Computed values

CC(CF$_{3}$)O adsorbed on the Ru (0001) facet by rev-vdW-DF2 → shortest C-Ru distance (adsorbate C, surface Ru) 2.01 Å, shortest O-Ru distance (adsorbate O, surface Ru) 2.07 Å, length of the longest C-C bond within the adsorbed species 1.52 Å, carbon–oxygen bond length in the adsorbate 1.35 Å, d$_{max}$(C-F) within the adsorbate 1.36 Å